First-principles data

Within r²SCAN+rVV10, monoclinic Y$_3$Si$_3$Cl$_2$ (C2/m) is found to have a degree of current spin polarization (negative when minority-spin dominated) of 0.0 %, an rms electron velocity at the Fermi level of 3.36 10⁵ m/s, a lowest Drude plasma frequency in any crystal direction of 0.94 eV, a ρλ figure of merit of 40.0 10⁻¹⁶ Ω m², a resistivity–mean free path product along the most favorable axis of 21.8 10⁻¹⁶ Ω m² and a (ρλ)_max (worst axis) of 164.0 10⁻¹⁶ Ω m².